DFT results

At the hybrid DFT (HSE06) level, a Ga vacancy near the interface of Al2O3 on GaN(0001) (6.1 Å into the GaN from interface 1, the Ga face, (0001), of GaN against Al2O3, at a site bonded to 4 N) (remark: one site in one model; a metastable level; a broken-symmetry spin state; this method missed its lab check) shows a Franck–Condon (vertical) charge transition level, +1 → 0, above the GaN valence band edge of 1.11 eV, a lattice relaxation energy following the vertical +1 → 0 transition of 0.39 eV, a Franck–Condon (vertical) charge transition level, 0 → +1, above the GaN valence band edge of 0.22 eV, a lattice relaxation energy following the vertical 0 → +1 transition of 0.50 eV and a mass-weighted atomic displacement on charge capture or emission, ΔQ (+1/0) of 1.9 amu^½ Å.